DFT-HSE06 predicts that a near-interface H_i at the GaN(0001)/pseudomorphic Al0.5Ga0.5N interface (5.1 Å from interface 2 toward the GaN bulk, N-polar GaN(000-1) in contact with Al0.5Ga0.5N, +1 charge state bonded to 1 N, -1 charge state bonded to 3 Ga) (remark: one site in one model; a metastable level; this method missed its lab check) has a defect level above the GaN VBM for a change of charge from 0 to -1 with atoms frozen in the initial-state geometry of 3.08 eV, a Franck-Condon relaxation energy in charge state -1 after the vertical transition from 0 of 1.06 eV, a defect level above the GaN VBM for a change of charge from -1 to 0 with atoms frozen in the initial-state geometry of 1.13 eV, a Franck-Condon relaxation energy in charge state 0 after the vertical transition from -1 of 0.89 eV and a ΔQ (0/-1) of 2.2 amu^½ Å.